Simulation summary

Compound, Symmetry, Theory, Remark, Result
Na2 O8 Pb1 Se2, No. 166, HSE06, -, theoretical E_g 5.00 eV
Ta1 V3, No. 225, PBEsol, -, DOS near E_F (about ±0.2 eV) 1.720 states/eV per atom; average Fermi velocity 3.841 10⁵ m/s; unscreened plasma energy averaged over polarisation directions 7.750 eV; (ρλ)_avg over directions 3.788 10⁻¹⁶ Ω m²
BaNi2Pb2O7, I4/mmm, HSE06, not the ground state, Voigt–Reuss–Hill shear modulus 64.16 GPa; polycrystalline Young's modulus (Hill) 166.6 GPa; C11 249.8 GPa; C12 86.69 GPa; C13 86.26 GPa; C33 224.4 GPa
Ga2 Rh1 Ru1, No. 123, HSE06, -, "C13 153.0 GPa; C33 369.6 GPa; C44 110.5 GPa; Poisson's ratio ν_H in the Hill approximation 0.290; longitudinal sound speed in the polycrystalline material 5.917 km s⁻¹; speed of sound (shear waves, polycrystal) 3.220 km s⁻¹"